Computed values

| crystal | space group | system | theory | theoretical minimum direct band gap [eV] | lab value |
|---|---|---|---|---|---|
| hexagonal germanium dioxide | - | (0001) slab, 5.7 Å thick | HSE06@PBE | 3.916 | bulk GeO2 (hexagonal, quartz type, P3121): band gap 6.6 eV |
| GeBiSbTe4 | #160 | - | HSE06 | 0.523 | GeBiSbTe4 (trigonal, R-3m): band gap 0.2 eV |
| Cd3SSeTe | #44 | (1 0 0) slab, 6.6 Å thick | HSE06@PBE | 1.899 | - |
| titanium orthosilicate | #65 | (1 0 0) slab, 15.7 Å thick | PBEsol | 0.855 | - |